{"formula": "AlGa", "sg": "R-3m", "case": "-1% biaxial strain in the (0001) plane", "xc": "OFR2", "density of states N(E) averaged over approximately EF ± 0.2 eV [states/eV per atom]": 0.390, "mean Fermi speed [10⁵ m/s]": 14.07}
{"formula": "MnScGe", "sg": "P4/nmm, tetragonal", "xc": "MS-PBEl", "density of states N(E) averaged over approximately EF ± 0.2 eV [states/eV per atom]": 0.488, "spin polarization P close to the Fermi level [%]": -16.20, "max. atomic spin moment ms [μ_B]": 2.361}
{"formula": "Sc4SnTe3", "sg": "Pm-3m", "xc": "GAM", "density of states N(E) averaged over approximately EF ± 0.2 eV [states/eV per atom]": 0.549, "isotropic shear modulus μ (Hill approximation) [GPa]": 24.27, "VRH Young's modulus [GPa]": 63.35, "single-crystal elastic constant C11 [GPa]": 128.0, "single-crystal elastic constant C12 [GPa]": 17.30, "single-crystal elastic constant C44 [GPa]": 12.92}
{"formula": "Al3MgBa", "sg": "I-4m2, tetragonal", "xc": "r2SCAN+SOC", "density of states N(E) averaged over approximately EF ± 0.2 eV [states/eV per atom]": 0.333}